First-principles data

When RP-structured Ca<sub>3</sub>Ti<sub>2</sub>O<sub>7</sub> ((001) film at -2% biaxial strain, space group Cmc21, the ideal Ruddlesden-Popper cell's axes a ≤ b, single domain at 0 K and fixed strain) is calculated with PBEsol (remark: the same calculation in r2SCAN+rVV10 missed its lab check; the cell is polar, so this may be a frozen ferroelectric's response), the average total (electronic + ionic) dielectric constant is 64.9, the out-of-plane static dielectric constant is 30.7, the static κ along the a axis is 81.9, the b-axis static dielectric constant is 81.9 and the zero-frequency relative permittivity for E ∥ c is 30.7.
When a vacancy on the O sublattice in HfO<sub>2</sub> in #29 (charge -1, spin 1/2, on the O site with 4 Hf at a mean 2.18 Å, about C1 symmetry, nucleus: Hf with 6 O at 2.08 to 2.40 Å, with the most spin) is calculated with HSE06 (remark: hardly checked against measurements for such a metal; the electron may be partly the host's own; the orbital term is left out, and may be large; the isotropic part lacks core polarization), the ¹⁷⁷Hf HFC principal value A<sub>ii</sub> (lowest in magnitude) is -0.42 MHz, the ¹⁷⁷Hf A-tensor eigenvalue of intermediate magnitude is -9.76 MHz and the principal component of A(¹⁷⁷Hf) with the largest absolute value is -18.2 MHz.
We ran HSE06 on an O vacancy near the interface of a SiO<sub>2</sub> layer on top of Si<sub>3</sub>N<sub>4</sub> (at a depth of 2.6 Å in amorphous SiO<sub>2</sub> from interface 2, 2-fold coordinated by Si) (remark: one site in one model; not converged with the cell's size; this method missed its lab check) and found that its thermodynamic transition level ε(+2/0) relative to the valence band maximum of amorphous Si<sub>3</sub>N<sub>4</sub> is 0.71 eV, its (+2/0) charge transition level below the CBM of amorphous Si<sub>3</sub>N<sub>4</sub> is 3.74 eV, its thermodynamic transition level ε(+2/0) relative to the valence band maximum of amorphous SiO<sub>2</sub> is 3.05 eV and its (+2/0) charge transition level below the CBM of amorphous SiO<sub>2</sub> is 4.42 eV.
When rutile TiO2 with 1 Al for Ti and 1 Cl for O in 16 formula units (lowest arrangement found, stress-free, space group Cm, the ideal rutile cell's axes a ≤ b, single domain at 0 K and fixed strain) is calculated with r2SCAN+rVV10 with PBEsol's Born charges and ε∞ (remark: this method missed its lab check; the rutile cell can't hold a distortion that may lower it; the cell is polar, so this may be a frozen ferroelectric's response; undoped rutile TiO2 comes out much too soft), the c-axis large-signal dielectric constant κ for a ±1 MV/cm field swing is 247, the electric polarisation induced by a 1 MV/cm field in the less polarisable sense of the c axis is 21.59 μC/cm2, the stored energy density U for a 1 MV/cm field in the less polarizable sense of the c axis is 8.91 J/cm³, the field-induced polarisation along c at 1 MV/cm, softer sense is 21.98 μC/cm2 and the stored energy density at 1 MV/cm along c (softer field polarity) is 9.01 J/cm³.
When one Xe atom in non-crystalline SiO<sub>2</sub> with 1 mol of OH per 6 mol of Si (simulation cell Si<sub>36</sub>O<sub>75</sub>H<sub>6</sub>) (one amorphous cell, at its Si10O10 ring bottleneck, nearest atom 2.01 Å from the center in the gas-free matrix, minimum penetrant–matrix distance Xe–O 2.88 Å) is calculated with transition-state theory on r2SCAN+rVV10 (remark: not checked against measurements; the glass is a bond-switching model; uncertain by an order of magnitude or more; a real film may be far more permeable), the common logarithm of that cell's permeation coefficient in mol/(m s Pa) for a dilute gas at 25 °C is -44.6, the common logarithm of that cell's permeation coefficient in mol/(m s Pa) for a dilute gas at 200 °C is -33.3 and the common logarithm of that cell's permeation coefficient in mol/(m s Pa) for a dilute gas at 400 °C is -27.5.
We ran r2SCAN+rVV10//rev-vdW-DF2 on the reaction Mo(NH2)(HF)* → Mo(NH2)* + HF* on Mo/N-terminated β-Mo2N(001) (remark: this method puts whole depositions too far uphill) and found that its ΔE<sub>rxn</sub> (species adsorbed separately) is 0.03 eV.
We ran r2SCAN+rVV10 on CNMe adsorbed on α-cristobalite SiO2(101) with 4.9 single silanols per nm² (coverage 0.61 per nm², intact) and found that its Bader charge on the adsorbate (net, positive for electron loss) is 0.05 e and its adsorption-induced vacuum level shift is -0.25 eV.
We ran B2GP-PLYP-D3(BJ)//ωB97X-D3(BJ) on dissociative electron attachment to gas-phase SbBr<sub>3</sub> yielding SbBr<sub>2</sub>⁻ + Br (remark: not checked against measurements; a ground state's spin is unsure) and found that its thermodynamic threshold energy at 0 K is 0.79 eV.
When gaseous [W(NMe2)5]2 is calculated with PBE0-D3(BJ) (remark: a ground state's spin is unsure), the permanent electric dipole moment is 0.01 D, the energy of the highest-lying occupied molecular orbital is -4.02 eV, the theoretical E<sub>gap</sub> (HOMO-LUMO) is 2.98 eV, the vibrational zero-point energy is 2163.0 kJ mol⁻¹, the entropy at 298 K and standard pressure is 1126 J/(mol K) and the wavenumber of the strongest IR-active mode in the harmonic approximation is 2977 cm^-1.
We ran r2SCAN on Br migration by the interstitial mechanism in TiSi2 in Fddd (at rest Br takes a site of Si and pushes that atom out, at the highest saddle for diffusion in three dimensions, Br next to 2 Ti and 6 Si, host Si displaced off the lattice sites) and found that its lower vibrational energy ħω of Br perpendicular to the migration path (host atoms fixed) is 18 meV and its higher vibrational energy ħω of Br perpendicular to the migration path (host atoms fixed) is 32 meV.
When the L12 Al3Sc(111) / 4 atomic planes of bcc Ta(110) / L12 Al3Sc(111) junction (bottom-to-top order, 4:15:4 commensurate interface supercell (surface cells per layer), max. strain 4%, layer-to-layer twist of close-packed rows 22°, then 22°, top and bottom electrodes aligned) is calculated with r2SCAN + Landauer transport (remark: this method missed its lab check on sharp joins of pure metals; an idealized interface), the areal resistance is 2.48 fΩ m², the R̄ is 57.6 % and the Landauer G/A is 0.2325 ×10¹⁵ S/m².
We ran scalar-relativistic PBE0 on an isolated pair of neutral Ar and W atoms (lowest electronic state found, relative to the separate atoms) (remark: not checked against measurements) and found that its interaction energy ΔE<sub>int</sub> at 0.7 Å is 586.6 eV, its interaction energy ΔE<sub>int</sub> at 0.8 Å is 357.8 eV and its interaction energy ΔE<sub>int</sub> at 0.9 Å is 222.4 eV.
We ran r2SCAN on Mn on Cd's site at the intrinsic stacking fault on (111) in CdTe in F-43m (charge 0) and found that its Bader charge of Mn at the site nearest the fault plane is 0.99 e, its d<sub>NN</sub>(Mn), site closest to fault plane is 2.754 Å, its manganese Bader net charge away from the fault (bulk-like site) is 0.99 e, its shortest bond length of Mn in the bulk-like region away from the fault is 2.751 Å and its relaxation volume far from the fault is -7.6 Å3.
When wurtzite GaN with B on 8.33% of the cation sites ((0001) film at +1% biaxial strain, one quasi-random Ga44B4N48 cell, single domain) is calculated with r2SCAN (remark: not checked against measurements), the C<sub>11</sub> is 361 GPa, the C<sub>12</sub> is 120 GPa, the C<sub>13</sub> is 96 GPa, the C<sub>33</sub> is 394 GPa and the C<sub>44</sub> is 106 GPa.
When SiH2I2 adsorbed on Si(100)-2×1:H, with a single H on every dimer atom (1.18 nm² periodic slab model) is calculated with HSE06-D3(BJ)//r2SCAN+rVV10 (remark: not checked against measurements), the non-dissociative adsorption energy (negative if bound) is -0.62 eV.
When the gas-phase reaction Hf(N(CH3)2)3Cp + SiH(NH2)3 → HfH(N(CH3)2)2Cp + Si(NH2)3(N(CH3)2) (second reactant: a molecular model of a hydride on nitride; surface modeled: silicon nitride) is calculated with PW6B95-D3(BJ)//ωB97X-D3(BJ) (remark: not checked against measurements), the ΔH of reaction at 298 K is 18.2 kJ mol⁻¹.
When a shorted parallel-plate capacitor made of (0001)-oriented WZ Zn<sub>0.67</sub>Mg<sub>0.33</sub>O and (111)-oriented, titanium-terminated TiN electrodes (8 cation planes thick, ordered alloy with zigzag chains of the rarer cation, rock-salt TiN strained to fit the film, single domain, planes counted from the interface that the polarization points away from) is calculated with r2SCAN+rVV10 (remark: not checked against measurements; the electrode is strained by up to 6.1%; an interface reacted), the mean Bader charge per cation in cation plane 7 is 1.01 e and the mean Bader charge per cation in cation plane 8 is 0.56 e.
We ran PBE0-D3(BJ)//ωB97X-D3(BJ) on ion-pair production in the gas phase (e + BH(NH<sub>2</sub>) → BH⁺ + NH<sub>2</sub>⁻ + e) (remark: not checked against measurements) and found that its thermodynamic threshold energy at 0 K is 14.32 eV.
We ran r2SCAN-D4/SMD//B3LYP-D4 on ethylenediamine-assisted hydrolysis of the Si–Ge bond in Si(GeH<sub>3</sub>)(OH)<sub>2</sub>-GeH<sub>3</sub> (SiGe cluster model) in aqueous solution (3 additional explicit H₂O, etchant at 1 mol L⁻¹, associative reaction path) (remark: this method missed its lab check; the change with temperature is unreliable; ωB97M-V's barriers for Ge and SiGe are far above those from measured etch rates) and found that its log10 of the pseudo-first-order Eyring rate constant per bond in s⁻¹ at 80 °C and 1 mol/L etchant is 6.9.
When monoclinic (P21/c) ZrO2 with Si on 6.25% of the cation sites and Ce on 6.25% of the cation sites (stress-free, one quasi-random Zr28Si2Ce2O64 cell) is calculated with r2SCAN+rVV10 (remark: the monoclinic phase is strongly distorted), the effective coordination number of silicon is 4.4, the average bond length l<sub>av</sub> of Si is 1.712 Å, the effective coordination number of zirconium is 6.4, the average bond length l<sub>av</sub> of Zr is 2.130 Å, the effective coordination number of cerium is 6.5 and the average bond length l<sub>av</sub> of Ce is 2.255 Å.
We ran r2SCAN+rVV10 on a rearranged form of bare β-Ga2O3(010), after replacing 0.7 O per nm² by S (in-plane supercell area: 1.37 nm2) and found that its vacuum potential energy step change from the unmodified surface, relative to the deep-slab potential is 0.05 eV.
We ran ωB97M-V//ωB97X-D3(BJ) on an intermediate of the gas-phase ligand exchange Al(CH3CH(CH3)O)(CH3)2 + BH3 → AlH(CH3)2 + BH2OCH(CH3)2 (singlet state, after bond formation but before bond cleavage) (remark: not checked against measurements) and found that its ΔH(298 K) relative to separated reactants is -152.2 kJ mol⁻¹.
When an In atom (bonded to 6 O at 2.13 to 2.31 Å) in amorphous InZnO_x (In/Zn = 5/1) (undefected host, quenched structure no. 1) is calculated with LAK on r2SCAN geometries (remark: such values missed their lab check, which had only other elements; a learned potential made the glass), the ¹¹⁵In NMR quadrupolar coupling parameter C_Q is -23 MHz.
When O replacing P in zinc-blende InP in #216 (charge +1, atom: In with 1 O at 2.34 Å and 3 P at 2.57 Å, 2.3 Å from the defect) is calculated with HSE06 ΔSCF on r2SCAN geometries (remark: such values missed their lab check, which had only other elements; one k-point can split like atoms by about 0.3 eV), the ΔE<sub>B</sub>(In 3d) relative to the perfect crystal is 0.72 eV.